Simulation summary

r²SCAN predicts that a (11-20)-oriented surface of PtPd5 intermetallic (P-6m2, no. 187) (5.4 Å film) has an electron work function of 5.11 eV.
PBEsol predicts that a (001) slab of Ca2In2Bi3 intermetallic (about 10 Å thick ({0001} on the underlying hexagonal axes), with Cd for the outermost In) has an electron work function of 4.83 eV.
HSE06 gives the (101) surface of Zr4AuGa (P4/mcc) (4.2 Å film) an electron work function of 3.67 eV.
r²SCAN gives a (110)-oriented surface of TiTaMoIr intermetallic (F-43m, no. 216) (6.6 Å film) an electron work function of 4.62 eV.